crystal  case  method  change in activation energy on including ZPE, with the adsorbed state as the initial state [eV]  ΔZPE of the transition state relative to the separated reactants [eV]  ZPE correction to the adsorption energy of the unreacted adsorbed state [eV]  ZPE contribution to the overall reaction energy, from the separated reactants to the product [eV]
Cu(100) surface, no adsorbates or surface termination groups  reaction SiH2Cl2 → SiH2Cl* + Cl* (dissociative adsorption), 1.01 nm² cell  r2SCAN+rVV10  -0.01  -0.07  -0.06  -0.08